{"formula": "PrPS", "sg": "Pnma, No. 62", "xc": "r2SCAN", "electron density-of-states effective mass [m₀]": 0.33, "300 K effective density of conduction-band states NC [cm⁻³]": 4.7e+18, "CB1–CB2 separation [eV]": 0.32, "hole eff. mass [m₀]": 2.4, "m*_DOS,h [m₀]": 3.5, "VB effective density of states at 300 K [cm⁻³]": 1.6e+20}
{"formula": "KTlNiCl6", "sg": "P-31c, No. 163", "xc": "HSE06", "calculated Eg [eV]": 3.5}